Calculated properties

With r2SCAN meta-GGA, we obtain for the Ca-Ni-Al compound Ca3Ni2Al7 (R-3m, no. 166) a computed bandgap energy of 0.0 eV.

Calculations on Ba2FeAs2O6 (C2/m, no. 12) with r2SCAN+U yield an elastic constant C46 of 0.8 GPa.

With r2SCAN meta-GGA, we obtain for lanthanum magnesium hafnium oxide (La8MgHf4O20) (Pm, no. 6) a mean atomic volume of 16 A^3/atom.

Calculations on La4N2Se3 (Pnma, no. 62) with r2SCAN+rVV10 shifted to the HSE06 gap yield a computed E_onset − Eg of 0.42 eV, a direct-transition absorption onset at α = 10 × 10⁴ cm⁻¹ of 3.17 eV, a direct optical absorption coefficient α at λ = 589 nm of 0.00 per μm and an ideal PCE at 0.5 μm absorber thickness (direct transitions only) of 7.1 %.

With r2SCAN+rVV10, we obtain for BaSb2O4 (C2/m, no. 12) an average Bader volume per Ba atom of 24.7 Å3, an average Bader volume per Sb atom of 26.8 Å3 and an average Bader volume per O atom of 16.3 Å3.

Calculations on strontium platinum tin germanide (Sr2Pt4SnGe3) (P-4m2, no. 115) with r2SCAN meta-GGA yield a free-carrier plasma energy without interband screening of 4.74 eV, a minimum Drude plasma frequency over polarization directions of 2.82 eV, a lowest plasmon excitation energy of 13.78 eV, a −ε′/ε″ (633 nm) of 0.67, a solar absorptance αs (opaque) of 36 % and a visible light transmission (VLT) through a 10 nm film of 37 %.

Calculations on the Y-Cu-Al compound Y3CuAl4 (Pmmn, no. 59) with r2SCAN meta-GGA yield an energy width ΔE of the hyperbolic window of 0.00 eV and an avg. Im ε_inter for λ from 800 to 2500 nm of 38.

With r2SCAN shifted to the HSE06 gap, we obtain for lithium gadolinium sulfide (LiGdS2) (I4_1/amd, no. 141) a no(589 nm) of 2.51 and a refractive index n in the crystallographic c direction at λ = 589 nm of 2.48.

Calculations on the Hf-Ti-In compound Hf9TiIn2 (P4/mmm, no. 123) with r2SCAN meta-GGA yield a smallest hafnium–hafnium separation d_min of 3.08 Å, a Hf–Ti nearest-neighbor distance of 3.08 Å and a Hf–In nearest-neighbor distance of 3.12 Å.

Calculations on yttrium iron silicide (YFe2Si2) (I4/mmm, no. 139) with r2SCAN meta-GGA yield a C_abs/V of a small sphere in water (400–700 nm) of 17 μm²/μm³ and a C_abs/V of a small sphere in water (700–1350 nm) of 6.7 μm²/μm³.

With r2SCAN meta-GGA, we obtain for La4Pt3Te (P63/mmc) a N(EF) of 0.19 per eV per atom.

With r2SCAN meta-GGA, we obtain for the Er-Pd-In compound Er5Pd2In4 (Pbam, no. 55) a N(EF) of 0.56 per eV per atom.